[r2SCAN+rVV10] holmium aluminum selenide (Ho₄AlSe₂) (Cmcm, No. 63), (130) facet: surface energy γ = 0.98 J m⁻²
[Boltzmann equation in r2SCAN+rVV10] barium iridium oxide (Ba₂IrO₅) (Pnma, No. 62), temperature: 300 (remark: without scattering by spins): κl,avg (300 K, phonon BTE, r2SCAN) = 2.02 W/(m·K), lattice thermal conductivity along the least conductive direction at room temperature (BTE, r2SCAN) = 1.46 W/(m·K), κL,max/κL,min at room temperature (r2SCAN, BTE) = 2.02
[r²SCAN] scandium niobium oxide (ScNb₂O₆) (P2₁/c, No. 14): average discharge voltage to a 0.05 V cutoff vs. Li metal = 0.92 V, specific capacity Q for Li at potentials ≥ 0.05 V = 738 mAh/g, volumetric change when discharged against lithium to a 0.05 V cut-off = 61 %
[r²SCAN] α-iodic acid (HIO₃): formation energy per atom = -0.47 eV per atom; vs measured: formation enthalpy -231.8 kJ/mol (298 K)
[r2SCAN+rVV10] Sm4AlSe2 (Cmcm): formation energy per atom = -1.31 eV per atom
[r2SCAN+U] MgMn5O8 (I-4m2) (remark: the magnetic order is undecided): highest magnetic moment on any atom = 4.01 μB, saturation magnetic polarisation Js = 0.37 T, energy by which FM order is favored over the best competing order = -43 meV per magnetic atom
[r²SCAN] AgAuO2 (P21/c): V/N = 14.5 Å^3/atom
[r²SCAN] nickel vanadium sulfide (NiV₂S₄) (C2/m, No. 12): shear modulus G = 55 GPa, modulus of elasticity = 134 GPa